Simulation summary

With DFT (r2SCAN), we obtain for the Σ19 (331)[1-10] symmetric tilt grain boundary in fcc Al a shortest Al-Al distance of 2.59 Å.